DFT results

Formula, Space group, Functional, Result
SnNiNb, #216, r2SCAN, mean Bader basin volume (Nb) 16.1 Å³; mean Bader basin volume (Ni) 15.2 Å³; mean Bader basin volume (Sn) 22.0 Å³
NiMgBN, #129, r2SCAN, mean Bader basin volume (Mg) 5.1 Å³; mean Bader basin volume (Ni) 11.8 Å³; mean Bader basin volume (B) 5.9 Å³; mean Bader basin volume (N) 16.9 Å³
Ag3InSn2, Cmcm, r2SCAN, mean Bader basin volume (Ag) 21.0 Å³; mean Bader basin volume (In) 22.4 Å³; mean Bader basin volume (Sn) 24.8 Å³
V₃Ti₃Ge₅, #12, r2SCAN, mean Bader basin volume (Ti) 10.9 Å³; mean Bader basin volume (V) 11.0 Å³; mean Bader basin volume (Ge) 19.3 Å³